Relaxed structures from a DFT study of interstitial H near the interface of amorphous Al2O3 on bixbyite In2O3(001)

They can include metastable forms and reference structures, such as a clean host or a free molecule. Learned potentials proposed many of the starting structures, and made any amorphous part.

A periodic cell (Al44HIn48O138, charge +1), relaxed in r2SCAN:
231
Lattice="10.1571 0 0 0 10.1571 0 0 0 26.5713" pbc="T T T"
O 6.51 4.07 0.076
O 1.964 4.522 0.282
O 3.877 9.478 0.348
In 2.67 7.777 0.964
In 7.872 2.712 1.117
In 0.084 4.968 1.099
In 0.207 9.837 1.076
In 2.707 2.794 1.249
In 7.606 7.755 1.157
In 5.287 0.578 1.256
In 5.348 5.442 1.261
O 9.308 1.252 2.081
O 1.2 6.449 2.141
O 6.309 9.102 2.131
O 4.21 4.036 2.225
O 4.006 6.797 2.334
O 1.719 9.178 2.41
O 3.661 1.343 2.546
O 8.733 4.141 2.482
O 6.791 6.341 2.525
O 9.075 8.667 2.472
O 6.504 1.753 2.616
O 1.365 3.645 2.683
In 7.823 0.13 3.326
In 2.658 5.252 3.322
In 9.974 2.678 3.687
In 0.48 7.767 3.66
In 5.518 7.766 3.675
In 4.918 2.682 3.77
In 2.663 0.159 3.996
In 7.789 5.228 4.068
O 1.348 1.706 4.83
O 6.444 3.682 4.829
O 9.104 6.812 4.8
O 4 8.728 4.756
O 8.743 1.273 4.865
O 3.657 4.142 4.904
O 1.729 6.36 4.882
O 6.789 9.195 4.852
O 6.316 6.442 5.236
O 1.251 9.113 5.209
O 4.098 1.337 5.277
O 9.208 4.033 5.26
In 0.154 0.497 6.223
In 2.684 2.707 6.226
In 7.778 2.697 6.232
In 5.22 4.902 6.243
In 0.158 5.586 6.223
In 2.672 7.779 6.218
In 7.754 7.781 6.211
In 5.227 9.968 6.21
O 6.337 1.363 7.18
O 1.267 4.048 7.207
O 4.098 6.441 7.198
O 9.185 9.119 7.172
O 8.732 6.359 7.55
O 3.642 9.207 7.545
O 1.719 1.28 7.582
O 9.116 1.727 7.64
O 6.798 4.124 7.559
O 1.341 6.817 7.648
O 6.41 8.752 7.623
O 4.024 3.663 7.672
In 7.753 0.166 8.397
In 2.684 5.242 8.432
In 4.863 7.793 8.749
In 0.502 2.7 8.761
In 5.57 2.701 8.772
In 9.953 7.784 8.753
In 2.679 0.164 9.105
In 7.772 5.243 9.087
O 6.415 6.819 9.824
O 6.79 1.276 9.943
O 4.016 1.736 9.933
O 9.119 3.662 9.866
O 1.331 8.754 9.89
O 8.725 9.215 9.929
O 1.722 4.124 9.986
O 3.636 6.377 9.967
O 6.366 4.059 10.307
O 9.201 6.434 10.325
O 4.087 9.148 10.321
O 1.253 1.363 10.357
In 5.192 0.532 11.32
In 2.68 2.681 11.347
In 7.783 2.706 11.268
In 0.152 4.88 11.29
In 5.247 5.603 11.274
In 2.682 7.811 11.299
In 7.728 7.791 11.251
In 0.123 9.992 11.292
O 4.142 4.035 12.197
O 6.284 9.129 12.219
O 1.238 6.422 12.348
O 9.182 1.366 12.369
O 6.428 1.807 12.643
O 8.765 4.112 12.627
O 6.811 6.37 12.583
O 9.093 8.762 12.631
O 4.025 6.864 12.691
O 1.677 9.184 12.667
O 3.617 1.299 12.847
O 1.367 3.647 12.763
In 7.685 0.121 13.403
In 2.735 5.265 13.407
In 4.915 2.74 13.843
In 0.396 7.741 13.785
In 9.982 2.727 13.897
In 5.522 7.768 13.892
In 7.91 5.332 14.106
In 2.562 0.055 14.277
O 3.809 4.228 14.869
O 8.925 6.998 14.882
O 6.969 8.99 14.884
O 4.151 9.014 14.994
O 1.05 1.421 15.084
O 6.745 3.578 15.059
O 8.67 1.122 15.197
O 5.748 1.259 15.215
O 6.162 6.188 15.218
O 9.383 4.18 15.329
O 2.102 6.254 15.266
O 1.095 8.896 15.454
Al 7.226 1.986 15.746
Al 7.973 8.076 15.941
Al 4.761 0.111 16.084
Al 10.112 0.168 16.087
Al 6.081 4.782 16.192
O 3.3 1.096 16.275
Al 3.066 4.934 16.333
O 1.617 3.871 16.569
Al 1.659 7.335 16.649
Al 1.897 2.066 16.682
Al 0.05 4.792 16.734
O 9.113 9.06 16.933
O 4.737 4.184 17.154
O 0.108 6.517 17.228
O 7.493 4.879 17.385
O 7.042 7.603 17.359
O 0.596 1.083 17.534
O 7.251 2.035 17.522
O 2.851 6.166 17.635
O 5.562 9.868 17.581
O 1.44 8.527 18.033
O 9.715 3.925 18.339
Al 7.976 3.431 18.362
Al 7.58 6.327 18.395
Al 9.849 8.11 18.355
O 2.452 2.692 18.513
Al 5.822 8.278 18.574
Al 6.511 0.757 18.703
Al 4.914 3.423 18.695
H 2.681 1.859 18.966
O 4.114 8.015 19.007
Al 0.663 0.672 19.264
O 5.005 1.759 19.409
Al 1.045 3.592 19.355
Al 3.284 6.245 19.389
O 6.176 6.563 19.375
Al 2.574 8.739 19.358
O 6.614 3.761 19.502
O 8.879 6.942 19.457
O 6.787 9.376 19.621
O 9.695 9.504 19.629
O 2.428 0.317 19.739
O 4.209 4.634 19.704
O 7.701 1.435 20.003
O 0.284 2.176 20.172
O 1.812 4.898 20.222
O 2.068 7.344 20.308
Al 5.831 5.447 20.692
Al 8.2 9.813 20.683
Al 3.961 0.992 20.829
Al 6.47 2.518 20.92
O 4.293 6.34 21.257
Al 8.564 6.784 21.259
Al 3.657 4.196 21.425
O 3.094 2.451 21.529
Al 9.278 2.269 21.581
Al 1.636 6.177 21.649
O 7.307 5.645 21.668
O 5.558 1.2 21.771
O 5.428 3.947 21.763
O 7.875 8.357 21.82
O 3.695 9.527 21.781
O 9.13 0.545 22.031
O 7.767 3.018 22
O 10.032 6.116 22.019
Al 3.966 7.763 22.243
O 0.141 3.391 22.519
O 2.473 4.68 22.656
Al 1.813 2.86 22.84
O 1.456 0.985 22.948
O 2.371 7.369 22.872
Al 6.932 4.237 23.077
Al 2.898 0.023 23.224
Al 10.132 0.082 23.419
Al 9.945 4.957 23.425
Al 6.939 8.297 23.382
Al 5.729 1.174 23.522
O 5.205 7.782 23.518
O 0.089 8.579 23.962
O 6.908 10.025 24.006
O 4.092 0.94 24.126
O 6.172 2.744 24.138
O 6.114 5.42 24.125
O 8.41 4.659 24.16
O 7.944 7.356 24.448
O 1.663 3.166 24.608
O 0.849 5.872 24.569
Al 1.739 7.717 24.561
O 2.483 9.365 24.67
O 9.487 1.073 24.794
Al 4.824 6.365 24.893
Al 2.33 4.892 25.181
O 4.113 4.589 25.284
Al 7.464 5.768 25.287
Al 7.931 0.363 25.403
O 3.124 6.808 25.446
Al 9.435 7.766 25.409
Al 0.473 2.267 25.589
Al 5.277 3.28 25.57
Al 3.225 0.486 25.77
O 6.009 6.733 26.282
O 0.873 8.072 26.324
O 8.606 9.151 26.318
O 4.231 2.022 26.432
O 1.598 1.184 26.533
O 6.93 1.207 26.508
O 9.59 3.249 26.555
O 8.784 6.336 26.552

A periodic cell (Al44HIn48O138, charge +1), relaxed in r2SCAN:
231
Lattice="10.1571 0 0 0 10.1571 0 0 0 26.5713" pbc="T T T"
O 6.528 4.073 0.115
O 1.992 4.539 0.291
O 3.907 9.485 0.337
In 2.696 7.79 0.965
In 7.9 2.715 1.122
In 0.108 4.97 1.107
In 0.239 9.852 1.085
In 2.729 2.798 1.249
In 7.635 7.767 1.164
In 5.312 0.584 1.253
In 5.369 5.456 1.27
O 9.331 1.261 2.09
O 1.218 6.458 2.144
O 6.331 9.109 2.132
O 4.226 4.044 2.227
O 4.024 6.806 2.335
O 1.744 9.182 2.413
O 3.681 1.345 2.542
O 8.754 4.149 2.485
O 6.814 6.354 2.531
O 9.098 8.679 2.48
O 6.522 1.758 2.618
O 1.382 3.648 2.683
In 7.839 0.136 3.331
In 2.673 5.257 3.322
In 9.989 2.685 3.692
In 0.493 7.769 3.663
In 5.533 7.774 3.677
In 4.931 2.685 3.769
In 2.678 0.164 3.999
In 7.799 5.231 4.071
O 1.357 1.706 4.83
O 6.452 3.685 4.829
O 9.113 6.815 4.804
O 4.009 8.728 4.758
O 8.752 1.278 4.869
O 3.665 4.142 4.904
O 1.737 6.359 4.883
O 6.798 9.2 4.854
O 6.321 6.443 5.238
O 1.259 9.116 5.209
O 4.106 1.34 5.277
O 9.213 4.034 5.263
In 0.157 0.495 6.225
In 2.688 2.708 6.226
In 7.78 2.697 6.234
In 5.223 4.904 6.244
In 0.161 5.588 6.225
In 2.675 7.779 6.22
In 7.757 7.781 6.213
In 5.23 9.967 6.212
O 6.337 1.362 7.18
O 1.266 4.046 7.204
O 4.097 6.439 7.199
O 9.185 9.118 7.175
O 3.64 9.208 7.543
O 1.717 1.281 7.58
O 9.113 1.723 7.642
O 6.794 4.121 7.559
O 8.727 6.355 7.552
O 1.336 6.817 7.649
O 6.408 8.748 7.625
O 4.021 3.663 7.673
In 7.75 0.163 8.399
In 2.677 5.239 8.433
In 4.857 7.792 8.749
In 0.494 2.7 8.758
In 5.562 2.696 8.772
In 9.94 7.777 8.757
In 2.667 0.159 9.102
In 7.761 5.24 9.088
O 6.402 6.814 9.831
O 6.778 1.269 9.943
O 4.003 1.727 9.93
O 9.104 3.655 9.863
O 1.315 8.752 9.883
O 8.707 9.204 9.933
O 1.706 4.122 9.985
O 3.624 6.374 9.964
O 6.354 4.056 10.304
O 9.179 6.43 10.332
O 4.071 9.142 10.317
O 1.236 1.356 10.353
In 5.178 0.521 11.317
In 2.662 2.67 11.34
In 7.766 2.701 11.269
In 0.123 4.868 11.291
In 5.232 5.596 11.272
In 2.663 7.806 11.289
In 7.705 7.782 11.266
In 0.1 9.988 11.29
O 4.124 4.022 12.173
O 6.257 9.117 12.227
O 1.214 6.413 12.334
O 9.16 1.358 12.369
O 6.407 1.799 12.639
O 8.732 4.109 12.632
O 6.777 6.359 12.605
O 9.066 8.761 12.635
O 4.001 6.862 12.685
O 1.651 9.17 12.654
O 3.599 1.289 12.849
O 1.342 3.635 12.752
In 7.651 0.115 13.411
In 2.714 5.255 13.373
In 4.903 2.734 13.837
In 0.36 7.721 13.772
In 9.961 2.717 13.891
In 5.491 7.738 13.915
In 7.848 5.299 14.139
In 2.544 0.03 14.26
O 3.795 4.233 14.825
O 8.884 6.977 14.867
O 6.936 8.97 14.887
O 4.125 9.016 15.008
O 1.05 1.399 15.071
O 6.698 3.564 15.077
O 8.649 1.116 15.189
O 5.737 1.25 15.221
O 2.087 6.249 15.242
O 9.339 4.152 15.323
O 6.082 6.151 15.262
O 1.071 8.883 15.429
Al 7.212 1.984 15.773
Al 7.955 8.064 15.935
Al 4.75 0.108 16.094
Al 10.089 0.159 16.054
Al 5.996 4.729 16.242
Al 3.035 4.928 16.283
O 3.293 1.092 16.356
O 1.595 3.855 16.489
Al 1.633 7.306 16.625
Al 1.869 2.065 16.679
Al 0.033 4.768 16.708
O 9.101 9.055 16.907
O 4.613 4.074 17.137
O 0.081 6.497 17.192
O 7.439 4.865 17.375
O 7.056 7.605 17.372
O 0.538 1.098 17.506
O 7.269 2.049 17.547
O 2.84 6.133 17.626
O 5.575 9.883 17.582
O 1.404 8.493 17.995
O 9.743 3.917 18.299
Al 9.812 8.084 18.323
Al 7.982 3.465 18.382
Al 7.562 6.299 18.394
O 2.459 2.666 18.507
Al 4.176 3.175 18.572
Al 5.834 8.288 18.579
Al 6.504 0.792 18.713
H 2.645 1.014 18.97
O 4.117 8.014 18.964
Al 0.49 0.714 19.222
Al 1.08 3.591 19.321
Al 2.559 8.684 19.28
O 4.987 1.761 19.421
Al 3.318 6.184 19.389
O 6.173 6.58 19.382
O 8.878 6.92 19.445
O 2.324 0.31 19.601
O 9.643 9.489 19.602
O 6.936 3.908 19.708
O 4.271 4.53 19.678
O 6.746 9.402 19.651
O 7.72 1.431 20.012
O 0.279 2.205 20.168
O 1.847 4.914 20.18
O 2.098 7.353 20.301
Al 5.962 5.322 20.596
Al 8.178 9.83 20.698
Al 6.607 2.597 20.936
Al 4.179 1.073 20.957
O 4.294 6.263 21.204
Al 8.587 6.788 21.256
Al 3.764 4.245 21.452
Al 9.345 2.287 21.63
O 3.192 2.462 21.565
Al 1.675 6.174 21.634
O 7.324 5.689 21.726
O 3.736 9.576 21.707
O 5.723 1.236 21.811
O 5.507 3.943 21.795
O 7.91 8.372 21.817
O 9.188 0.546 22.018
O 10.071 6.126 22.007
O 7.849 3.003 22.11
Al 4.014 7.741 22.165
O 0.216 3.412 22.537
O 2.522 4.691 22.641
O 2.425 7.396 22.842
O 1.506 0.995 22.933
Al 1.888 2.88 22.85
Al 6.983 4.273 23.099
Al 2.946 0.018 23.198
Al 0.025 0.085 23.412
Al 9.986 4.98 23.422
Al 6.974 8.3 23.37
O 5.237 7.79 23.458
Al 5.814 1.2 23.567
O 0.133 8.582 23.957
O 6.962 10.025 24.022
O 4.154 0.927 24.099
O 6.216 2.772 24.182
O 8.461 4.697 24.183
O 6.153 5.439 24.155
O 7.979 7.387 24.46
Al 1.785 7.727 24.543
O 1.728 3.17 24.62
O 0.906 5.886 24.555
O 2.519 9.38 24.652
O 9.535 1.079 24.787
Al 4.859 6.382 24.898
Al 2.368 4.906 25.194
O 4.147 4.609 25.301
Al 7.507 5.806 25.295
Al 7.984 0.368 25.412
O 3.164 6.828 25.437
Al 9.48 7.785 25.415
Al 0.515 2.277 25.586
Al 5.307 3.3 25.595
Al 3.261 0.494 25.755
O 6.042 6.757 26.293
O 0.919 8.085 26.318
O 8.659 9.165 26.332
O 4.256 2.026 26.422
O 1.631 1.188 26.533
O 6.97 1.204 26.512
O 9.625 3.25 26.557
O 8.823 6.356 26.56

A periodic cell (Al44HIn48O138, charge +1), relaxed in r2SCAN:
231
Lattice="10.1571 0 0 0 10.1571 0 0 0 26.5713" pbc="T T T"
O 9.559 3.237 0.001
O 6.463 4.028 0.127
O 1.936 4.512 0.275
O 3.861 9.471 0.334
In 2.66 7.775 0.961
In 7.847 2.692 1.129
In 0.065 4.957 1.109
In 7.594 7.756 1.145
In 0.197 9.832 1.07
In 5.272 0.567 1.25
In 2.69 2.787 1.247
In 5.345 5.438 1.274
O 9.3 1.243 2.086
O 1.188 6.445 2.138
O 6.298 9.097 2.129
O 4.187 4.034 2.227
O 3.997 6.796 2.333
O 1.708 9.176 2.407
O 3.649 1.337 2.542
O 8.717 4.133 2.489
O 6.789 6.344 2.528
O 9.065 8.66 2.464
O 6.487 1.737 2.621
O 1.35 3.641 2.681
In 7.815 0.122 3.326
In 2.646 5.249 3.321
In 9.963 2.673 3.689
In 0.471 7.766 3.656
In 5.511 7.764 3.675
In 4.906 2.68 3.767
In 2.654 0.156 3.996
In 7.782 5.228 4.071
O 1.341 1.706 4.83
O 6.434 3.679 4.827
O 9.098 6.813 4.802
O 3.994 8.727 4.755
O 8.733 1.269 4.866
O 3.648 4.142 4.904
O 1.722 6.361 4.88
O 6.783 9.192 4.853
O 6.311 6.441 5.238
O 1.242 9.112 5.207
O 4.09 1.336 5.275
O 9.201 4.033 5.263
In 0.148 0.497 6.224
In 2.679 2.707 6.225
In 7.771 2.697 6.232
In 5.214 4.901 6.241
In 0.153 5.587 6.224
In 2.666 7.78 6.217
In 7.75 7.782 6.212
In 5.222 9.969 6.209
O 6.332 1.363 7.181
O 1.263 4.05 7.205
O 4.095 6.443 7.196
O 9.18 9.12 7.177
O 3.638 9.207 7.543
O 1.714 1.281 7.581
O 9.112 1.729 7.641
O 6.795 4.128 7.557
O 8.729 6.364 7.552
O 1.336 6.82 7.649
O 6.408 8.753 7.624
O 4.02 3.664 7.671
In 7.751 0.167 8.4
In 2.682 5.245 8.43
In 4.862 7.795 8.747
In 0.5 2.702 8.759
In 5.57 2.707 8.771
In 9.95 7.788 8.757
In 2.679 0.168 9.103
In 7.769 5.249 9.086
O 6.417 6.83 9.835
O 6.793 1.282 9.943
O 4.018 1.735 9.925
O 9.119 3.667 9.863
O 1.329 8.76 9.89
O 8.723 9.22 9.938
O 1.72 4.128 9.98
O 3.636 6.382 9.964
O 6.371 4.067 10.304
O 9.195 6.441 10.33
O 4.092 9.154 10.317
O 1.255 1.366 10.359
In 5.201 0.535 11.317
In 2.687 2.685 11.335
In 7.787 2.714 11.268
In 0.146 4.885 11.284
In 5.253 5.611 11.271
In 2.686 7.821 11.292
In 7.73 7.799 11.268
In 0.122 9.997 11.299
O 4.15 4.037 12.171
O 6.285 9.136 12.235
O 1.238 6.431 12.335
O 9.18 1.371 12.372
O 6.432 1.819 12.639
O 8.763 4.122 12.633
O 6.809 6.375 12.606
O 1.366 3.654 12.742
O 4.032 6.877 12.685
O 9.097 8.768 12.65
O 1.686 9.187 12.668
O 3.641 1.306 12.839
In 7.675 0.134 13.422
In 2.738 5.271 13.363
In 4.933 2.748 13.848
In 0.409 7.741 13.789
In 9.997 2.734 13.888
In 5.529 7.753 13.914
In 7.892 5.326 14.129
In 2.598 0.061 14.261
O 3.79 4.234 14.814
O 8.946 6.98 14.9
O 6.986 8.973 14.896
O 1.094 1.427 15.049
O 4.176 9.028 15.011
O 6.741 3.59 15.081
O 8.703 1.131 15.196
O 5.825 1.256 15.209
O 2.131 6.3 15.241
O 9.36 4.166 15.336
O 6.141 6.177 15.265
O 1.133 8.905 15.453
Al 7.279 2.019 15.771
Al 10.143 0.182 16.046
Al 8.006 8.078 15.951
Al 4.816 0.128 16.079
O 3.372 1.153 16.245
Al 6.073 4.764 16.248
Al 3.071 4.974 16.27
O 1.613 3.908 16.484
Al 1.703 7.37 16.637
Al 1.954 2.102 16.658
Al 0.054 4.804 16.711
O 9.162 9.066 16.918
O 4.673 4.128 17.103
O 0.163 6.528 17.235
O 7.507 4.884 17.4
O 7.099 7.618 17.391
O 0.637 1.116 17.471
O 7.335 2.072 17.551
O 2.901 6.186 17.618
O 5.614 9.912 17.59
O 1.469 8.584 18.046
O 9.786 3.899 18.339
Al 9.87 8.079 18.343
O 2.538 2.741 18.426
Al 8.011 3.478 18.427
Al 7.586 6.314 18.427
Al 4.242 3.206 18.521
Al 5.898 8.329 18.59
Al 6.569 0.837 18.692
O 4.19 8.016 18.989
Al 0.839 0.51 19.092
Al 1.189 3.622 19.205
O 5.094 1.839 19.39
Al 3.443 6.246 19.367
O 6.215 6.613 19.427
Al 2.644 8.686 19.368
O 8.91 6.921 19.463
O 4.304 4.572 19.622
O 6.86 9.471 19.615
O 9.754 9.495 19.594
O 2.514 0.248 19.727
O 6.94 3.929 19.727
O 7.871 1.528 20.06
O 0.549 2.074 20.157
O 1.906 4.826 20.238
O 2.119 7.282 20.259
Al 5.934 5.325 20.621
H 1.347 1.969 20.74
Al 8.29 9.796 20.674
Al 3.976 0.983 20.761
Al 6.457 2.588 20.908
O 4.293 6.268 21.197
Al 8.568 6.751 21.269
O 3.031 2.434 21.441
Al 3.644 4.224 21.356
Al 9.149 2.227 21.546
Al 1.664 6.148 21.619
O 5.547 1.215 21.726
O 5.399 3.931 21.767
O 7.298 5.658 21.757
O 7.91 8.35 21.794
O 3.738 9.486 21.757
O 9.202 0.514 22.012
O 10.06 6.081 21.987
O 7.696 2.928 22.143
Al 3.997 7.708 22.206
O 0.127 3.346 22.401
O 2.482 4.648 22.658
Al 1.812 2.877 22.849
O 2.395 7.34 22.84
O 1.498 0.987 22.934
Al 6.917 4.226 23.118
Al 2.94 -0.001 23.191
Al 6.951 8.287 23.348
Al 0.018 0.083 23.425
Al 9.962 4.921 23.396
Al 5.739 1.191 23.483
O 5.225 7.738 23.488
O 0.107 8.573 23.945
O 6.91 10.023 23.967
O 4.104 0.935 24.103
O 6.141 2.739 24.171
O 8.435 4.652 24.166
O 6.12 5.393 24.18
O 7.955 7.362 24.432
O 0.847 5.884 24.544
Al 1.748 7.706 24.529
O 1.571 3.203 24.589
O 2.493 9.354 24.637
O 9.482 1.069 24.777
Al 4.826 6.352 24.904
Al 2.312 4.908 25.183
O 4.087 4.58 25.288
Al 7.493 5.787 25.273
Al 7.92 0.352 25.381
O 3.122 6.804 25.436
Al 9.45 7.765 25.397
Al 0.439 2.268 25.597
Al 5.248 3.272 25.589
Al 3.218 0.477 25.748
O 6.015 6.734 26.292
O 0.88 8.077 26.314
O 8.609 9.146 26.3
O 4.201 2.007 26.427
O 1.583 1.182 26.509
O 6.925 1.175 26.51
O 8.789 6.339 26.546

A periodic cell (Al44HIn48O138, charge -1), relaxed in r2SCAN:
231
Lattice="10.1571 0 0 0 10.1571 0 0 0 26.5713" pbc="T T T"
O 6.499 4.011 0.113
O 2.022 4.64 0.396
O 3.845 9.442 0.364
In 2.641 7.755 0.965
In 0.199 9.84 1.044
In 7.894 2.664 1.067
In 0.065 4.927 1.091
In 2.674 2.774 1.205
In 5.319 5.403 1.235
In 7.585 7.728 1.151
In 5.24 0.568 1.268
O 9.29 1.224 2.088
O 6.272 9.076 2.137
O 4.183 4.019 2.239
O 1.138 6.438 2.167
O 3.976 6.773 2.329
O 1.684 9.171 2.424
O 8.711 4.103 2.473
O 6.76 6.312 2.523
O 9.041 8.658 2.482
O 3.623 1.331 2.557
O 6.484 1.731 2.634
O 1.346 3.599 2.683
In 7.789 0.11 3.316
In 2.62 5.229 3.294
In 9.944 2.651 3.677
In 5.486 7.742 3.661
In 0.443 7.765 3.659
In 4.892 2.667 3.759
In 2.632 0.145 3.995
In 7.762 5.204 4.051
O 1.315 1.689 4.84
O 6.414 3.667 4.833
O 9.072 6.793 4.801
O 3.974 8.711 4.755
O 8.711 1.253 4.869
O 3.624 4.129 4.904
O 1.705 6.341 4.883
O 6.759 9.178 4.856
O 6.287 6.426 5.233
O 1.221 9.098 5.223
O 4.07 1.325 5.283
O 9.179 4.016 5.255
In 0.124 0.484 6.228
In 2.655 2.698 6.221
In 7.749 2.683 6.23
In 5.189 4.887 6.235
In 0.13 5.575 6.217
In 2.645 7.762 6.215
In 7.724 7.766 6.206
In 5.201 9.953 6.205
O 6.309 1.351 7.183
O 1.238 4.038 7.201
O 4.074 6.43 7.194
O 9.152 9.108 7.176
O 8.702 6.349 7.545
O 3.615 9.197 7.542
O 1.692 1.273 7.583
O 9.088 1.716 7.643
O 6.769 4.115 7.559
O 6.384 8.739 7.624
O 3.997 3.652 7.671
O 1.309 6.805 7.651
In 7.724 0.155 8.407
In 2.657 5.233 8.432
In 0.476 2.69 8.764
In 5.544 2.697 8.778
In 4.838 7.786 8.752
In 9.921 7.778 8.761
In 2.657 0.164 9.107
In 7.732 5.246 9.09
O 6.388 6.826 9.842
O 6.764 1.278 9.944
O 3.99 1.733 9.935
O 9.086 3.659 9.855
O 1.305 8.764 9.869
O 8.698 9.212 9.938
O 1.693 4.108 9.97
O 3.618 6.374 9.953
O 6.333 4.064 10.307
O 9.148 6.431 10.314
O 4.071 9.152 10.313
O 1.229 1.361 10.363
In 5.168 0.533 11.339
In 7.758 2.712 11.278
In 0.112 4.877 11.278
In 5.217 5.609 11.292
In 2.66 7.817 11.286
In 7.704 7.792 11.287
In 0.105 9.987 11.314
In 2.656 2.684 11.356
O 4.106 4.04 12.191
O 1.222 6.431 12.211
O 6.264 9.136 12.238
O 9.152 1.37 12.367
O 6.4 1.821 12.639
O 8.72 4.131 12.626
O 6.771 6.37 12.612
O 9.086 8.755 12.644
O 1.331 3.662 12.748
O 4.009 6.881 12.682
O 1.674 9.191 12.651
O 3.606 1.313 12.85
In 7.66 0.126 13.433
In 2.675 5.303 13.391
In 0.409 7.696 13.792
In 9.958 2.746 13.904
In 4.905 2.754 13.865
In 5.493 7.739 13.953
In 7.836 5.326 14.158
In 2.542 0.062 14.286
O 3.836 4.331 14.82
O 8.872 7.007 14.861
O 6.954 8.979 14.901
O 1.81 6.464 14.977
O 4.139 9.02 15.018
O 1.033 1.451 15.059
O 6.689 3.583 15.093
O 8.658 1.136 15.191
O 5.784 1.249 15.2
O 9.3 4.182 15.316
O 6.071 6.141 15.274
O 1.062 8.984 15.431
Al 7.235 2.013 15.781
Al 8.003 8.102 15.954
Al 4.776 0.13 16.09
Al 10.117 0.21 16.084
O 3.316 1.145 16.189
O 1.587 3.89 16.297
Al 6.021 4.74 16.295
Al 3.153 4.724 16.38
Al 1.635 7.365 16.526
Al 1.908 2.096 16.671
Al 0.062 4.824 16.652
O 9.138 9.091 16.94
O 4.653 3.984 17.169
O 0.116 6.542 17.166
O 7.461 4.917 17.4
O 2.861 6.163 17.377
O 7.078 7.609 17.354
O 0.643 1.1 17.52
O 7.345 2.086 17.54
O 5.599 9.926 17.587
O 1.527 8.496 17.982
O 9.782 3.952 18.241
O 2.459 2.856 18.332
Al 8.026 3.505 18.395
Al 7.659 6.359 18.414
Al 9.928 8.163 18.353
Al 5.915 8.326 18.584
Al 6.571 0.849 18.7
Al 4.156 3.265 18.79
O 4.181 7.957 18.856
Al 3.257 6.274 19.159
Al 0.823 0.743 19.259
Al 1.109 3.629 19.261
Al 2.687 8.769 19.299
O 5.141 1.837 19.401
O 9 6.974 19.446
O 4.418 4.909 19.504
O 6.38 6.744 19.51
O 6.893 9.458 19.58
O 9.821 9.563 19.607
O 2.547 0.317 19.692
O 7.008 3.971 19.727
O 7.826 1.491 20.029
O 1.856 5.046 19.971
O 0.395 2.243 20.159
O 2.212 7.384 20.264
H 3.47 3.066 20.419
Al 6.022 5.431 20.62
Al 8.306 9.86 20.659
Al 4.009 0.997 20.839
Al 6.537 2.585 20.89
Al 8.614 6.804 21.249
Al 3.836 4.455 21.299
O 4.432 6.268 21.414
Al 9.303 2.294 21.538
Al 1.681 6.169 21.529
O 5.635 1.212 21.741
O 5.497 3.946 21.719
O 7.379 5.695 21.786
O 7.948 8.393 21.802
O 3.749 9.483 21.8
O 9.27 0.559 22.01
O 10.097 6.111 21.98
O 3.009 1.798 22.071
O 7.795 2.954 22.104
Al 3.99 7.755 22.281
O 2.489 4.57 22.421
O 0.161 3.404 22.518
O 2.391 7.254 22.831
Al 1.837 2.891 22.914
Al 2.928 0.3 23.147
Al 6.983 4.231 23.09
Al 6.976 8.265 23.349
Al 9.995 4.973 23.42
Al 10.06 0.105 23.522
Al 5.786 1.176 23.491
O 1.315 1.138 23.555
O 5.249 7.753 23.569
O 0.102 8.588 23.981
O 6.938 9.988 23.983
O 4.231 0.883 24.237
O 6.19 2.743 24.16
O 8.47 4.66 24.189
O 6.142 5.373 24.175
O 7.98 7.339 24.444
Al 1.777 7.758 24.463
O 2.596 9.337 24.505
O 0.832 5.966 24.601
O 1.641 3.386 24.657
O 9.339 1.049 24.887
Al 4.862 6.379 24.881
O 4.119 4.614 25.338
Al 2.334 5.005 25.291
Al 7.506 5.766 25.275
Al 7.857 0.274 25.444
Al 0.505 2.205 25.447
O 3.131 6.819 25.435
Al 9.49 7.712 25.404
Al 5.264 3.263 25.565
Al 3.246 0.399 25.712
O 6.036 6.722 26.303
O 0.902 8.132 26.336
O 8.592 9.078 26.336
O 1.619 1.162 26.479
O 4.219 2.03 26.469
O 6.889 1.128 26.561
O 9.676 3.174 26.558
O 8.804 6.306 26.568
